Crystal; Symmetry; System; Method; Surface formation energy [J/m2]
Ca5ZnO6(010) surface; C2/m; t_film = 10.0 Å; r²SCAN; 1.52